CdBaO2 in P3_121 by r2SCAN+rVV10 => calculated smallest direct gap 2.043 eV